Calculated properties

Within DFT (r2SCAN), tetragonal Ga2Cu2Pd2ZrHf (P-4m2) is found to have a Vzz(Hf) of 2.40 ×10²¹ V/m², an EFG asymmetry (Hf) of 0.00, an absolute value of the nuclear quadrupole coupling constant of hafnium of 195 MHz, a highest-frequency Hf NQR line of 41.9 MHz, a Vzz(Zr) of 0.04 ×10²¹ V/m² and a Vzz(Pd) of -0.53 ×10²¹ V/m². orthorhombic MoCa3N4 (Pmn21) was studied in DFT (r2SCAN), where its volume per atom equals 16.3 Å³ per atom. orthorhombic Ga8Cu3Ba3 (Immm) was studied in DFT (r2SCAN), where its mean Ba Bader volume equals 27.1 Å3, its mean Cu Bader volume equals 17.8 Å3 and its mean Ga Bader volume equals 21.6 Å3. Within r2SCAN+U, tetragonal PaCrSi2O8 (I-4m2) is found to have an E(VB) − E(VB−1) in the spin channel of the valence-band maximum of 0.00 eV.